Calculated properties

1. the reaction AlH2* → AlH* + H* on Al/Rh-terminated RhAl(110): r2SCAN+rVV10//rev-vdW-DF2 (remark: the same calculation in rev-vdW-DF2 missed its lab check) intrinsic activation energy of the surface step, from the adsorbed reactant 0.05 eV
2. H atom transfer from adsorbed AlHF2 to the Al-terminated Al3Ta(110) surface, leaving AlF2*: r2SCAN+rVV10//rev-vdW-DF2 (remark: the same calculation in rev-vdW-DF2 missed its lab check; the top lies below the separated reactants or products) intrinsic activation energy of the surface step, from the adsorbed reactant 0.64 eV, TS energy vs. gas-phase reactant -1.76 eV
3. dissociation of adsorbed Al(N(CH3)2)3I into adsorbed Al(N(CH3)2)3 and I on Al-terminated Al3Ti(110): optB88-vdW//rev-vdW-DF2 (remark: the same calculation in rev-vdW-DF2 missed its lab check) intrinsic activation energy of the surface step, from the adsorbed reactant 0.69 eV
4. the reaction cyclo[C(CH2CH3)(SiCl3)CHCHCHCH]* → (EtCp)* + SiCl3* on Si-terminated IrSi(011) (axes b < a < c): rev-vdW-DF2 (remark: this method missed its lab check; only an estimate, as no saddle converged) intrinsic activation energy of the surface step, from the adsorbed reactant 1.97 eV, TS energy vs. gas-phase reactant 0.11 eV
5. CNH2* → NH2* + C* on W(110): optB88-vdW//rev-vdW-DF2 (remark: the same calculation in rev-vdW-DF2 missed its lab check) intrinsic activation energy of the surface step, from the adsorbed reactant 0.91 eV
6. the reaction AlH2(Me-amd)* → AlH2* + Me-amd* on Ir(111), Me-amd: N,N'-dimethylacetamidinate: rev-vdW-DF2 (remark: this method missed its lab check; a bond is so stretched that an adsorbate may be little more than its pieces) intrinsic activation energy of the surface step, from the adsorbed reactant 0.65 eV
7. TaN(10-11) surface reaction CHNH* → HCN* + H* (ε phase, N-terminated slab): r2SCAN+rVV10//rev-vdW-DF2 (remark: the same calculation in rev-vdW-DF2 missed its lab check) intrinsic activation energy of the surface step, from the adsorbed reactant 1.21 eV
8. CH2CCHC* → CHCCHC* + H* on the Al-terminated θ-CuAl2(001) surface: RPBE//rev-vdW-DF2 (remark: the surface itself rearranges) intrinsic activation energy of the surface step, from the adsorbed reactant 1.27 eV
9. H2* → 2 H* on H-precovered Rh(111) (13.9 H/nm²), slab cell with a surface area of 1.01 nm²: r2SCAN+rVV10//rev-vdW-DF2 (remark: the same calculation in rev-vdW-DF2 missed its lab check on clean surfaces' barriers; the saddle is mainly another motion than the bond's breaking; the slab's lower magnetic state isn't used) intrinsic activation energy of the surface step, from the adsorbed reactant 0.00 eV, reverse activation energy relative to the separately adsorbed products 0.81 eV, TS energy vs. gas-phase reactant -0.38 eV, ΔE_a,app (covered − clean), with gas-phase reference states 0.26 eV
10. Cl atom transfer from adsorbed SiH2Cl to the Si-terminated TaSi2(10-12) surface, leaving SiH2*: RPBE//rev-vdW-DF2 intrinsic activation energy of the surface step, from the adsorbed reactant 0.31 eV
11. reaction cyclo[CH(SiH3)CHCHCHCH]* → (Cp)* + SiH3* on Si-terminated Mo3Si(110): optB88-vdW//rev-vdW-DF2 (remark: the same calculation in rev-vdW-DF2 missed its lab check) intrinsic activation energy of the surface step, from the adsorbed reactant 0.37 eV, TS energy vs. gas-phase reactant -1.48 eV
12. reaction MoCp(CO)* → Mo(Cp)* + CO* on Mo(111): r2SCAN+rVV10//rev-vdW-DF2 (remark: the same calculation in rev-vdW-DF2 missed its lab check) intrinsic activation energy of the surface step, from the adsorbed reactant 0.21 eV
13. iodine transfer from adsorbed SiI3N(C(CH3)(NCH3))(CH3) to the Co/Si-terminated CoSi(100) surface leaving adsorbed SiI2N(C(CH3)(NCH3))(CH3): optB88-vdW//rev-vdW-DF2 (remark: the same calculation in rev-vdW-DF2 missed its lab check; a lower, chelated state may have been missed; the saddle is mainly another motion than the bond's breaking; the top lies below the separated reactants or products) intrinsic activation energy of the surface step, from the adsorbed reactant -0.01 eV
14. the reaction CCCHCHCHCHCHO* → CHCHCHCHCHCC* + O* on Cu(111): RPBE//rev-vdW-DF2 intrinsic activation energy of the surface step, from the adsorbed reactant 1.32 eV
15. splitting of surface-bound CNH into surface-bound CN and one hydrogen adatom on the molybdenum/silicon-terminated (110) face of tetragonal MoSi2: RPBE//rev-vdW-DF2 intrinsic activation energy of the surface step, from the adsorbed reactant 1.13 eV
16. reaction Ru(PhEt)* → Ru* + PhEt* on Ru(0001), PhEt: ethylbenzene: r2SCAN+rVV10//rev-vdW-DF2 (remark: the same calculation in rev-vdW-DF2 missed its lab check; DFT didn't follow the whole path) intrinsic activation energy of the surface step, from the adsorbed reactant 0.79 eV
17. the reaction CH3CH* → CH3* + CH* on Co(0001): r2SCAN+rVV10//rev-vdW-DF2 (remark: the same calculation in rev-vdW-DF2 missed its lab check) intrinsic activation energy of the surface step, from the adsorbed reactant 1.09 eV
18. surface reaction SiHN(C(CH3)(NCH(CH3)2))(CH(CH3)2)(ads) → iPr-amd(ads) + SiH(ads) on CoSi2(111) with Si termination, iPr-amd: N,N'-diisopropylacetamidinate: rev-vdW-DF2 (remark: this method missed its lab check) intrinsic activation energy of the surface step, from the adsorbed reactant 1.05 eV
19. reaction CH* → C* + H* on Ru/Si-terminated CsCl-type RuSi(110): r2SCAN+rVV10//rev-vdW-DF2 (remark: the same calculation in rev-vdW-DF2 missed its lab check; the surface itself rearranges) intrinsic activation energy of the surface step, from the adsorbed reactant 1.17 eV
20. decomposition of adsorbed SiCl2N(C(CH3)(NCH3))(CH3) to adsorbed SiClN(C(CH3)(NCH3))(CH3) and adsorbed Cl over Ni-terminated δ-Ni2Si(100) (indexed with b < a < c): RPBE//rev-vdW-DF2 intrinsic activation energy of the surface step, from the adsorbed reactant 0.74 eV
21. elementary step CH2CH* + * → CH2* + CH* on Si-terminated NiSi2(111): rev-vdW-DF2 (remark: this method missed its lab check) intrinsic activation energy of the surface step, from the adsorbed reactant 1.99 eV
22. reaction H2* → 2 H* on Al-terminated RuAl(100) precovered with 1.9 tmm per nm², 1.07 nm² cell, tmm: trimethylenemethane: RPBE//rev-vdW-DF2 intrinsic activation energy of the surface step, from the adsorbed reactant 0.92 eV, reverse activation energy relative to the separately adsorbed products 1.18 eV, TS energy vs. gas-phase reactant 0.94 eV, ΔE_a,app (covered − clean), with gas-phase reference states -0.05 eV
23. reaction SiF* → F* + Si* on Si-terminated C54-TiSi2(111) precovered with 8.8 Si per nm², slab cell with a surface area of 1.36 nm²: optB88-vdW//rev-vdW-DF2 (remark: the same calculation in rev-vdW-DF2 missed its lab check on clean surfaces' barriers) intrinsic activation energy of the surface step, from the adsorbed reactant 1.01 eV, reverse activation energy relative to the separately adsorbed products 0.88 eV, ΔE_a,app (covered − clean), with gas-phase reference states 0.45 eV
24. CH2NH2* → CHNH2* + H* on Ni(111): rev-vdW-DF2 (remark: this method missed its lab check) intrinsic activation energy of the surface step, from the adsorbed reactant 0.59 eV
25. splitting of adsorbed cyclo[CH(SiI3)CHCHCHCH] into surface-bound cyclopentadienyl and SiI3 on the silicon-terminated (210) face of TiSi (lattice constants b < c < a): optB88-vdW//rev-vdW-DF2 (remark: the same calculation in rev-vdW-DF2 missed its lab check; close to its periodic image, so may depend on the cell's size) intrinsic activation energy of the surface step, from the adsorbed reactant 0.58 eV, TS energy vs. gas-phase reactant -1.67 eV
26. Al3Sc(111), Al/Sc-terminated: cyclo[C(CH2)CCHCHCH]* → cyclo[C(CH)CCHCHCH]* + H*: optB88-vdW//rev-vdW-DF2 (remark: the same calculation in rev-vdW-DF2 missed its lab check) intrinsic activation energy of the surface step, from the adsorbed reactant 1.06 eV
27. NiSi(010) surface step SiH3Cl(ad) → SiH3(ad) + Cl(ad) (Ni/Si-terminated, cell edges b < a < c): RPBE//rev-vdW-DF2 intrinsic activation energy of the surface step, from the adsorbed reactant 0.36 eV, TS energy vs. gas-phase reactant 0.14 eV
28. surface reaction Al(N(CH3)2)3Cl(ads) → Al(N(CH3)2)3(ads) + Cl(ads) on aluminum-terminated γ-TiAl(110): RPBE//rev-vdW-DF2 intrinsic activation energy of the surface step, from the adsorbed reactant 0.73 eV
29. the reaction CH3OH* → CH3O* + H* on Al/Ni-terminated NiAl(110): RPBE//rev-vdW-DF2 intrinsic activation energy of the surface step, from the adsorbed reactant 0.66 eV, TS energy vs. gas-phase reactant 0.45 eV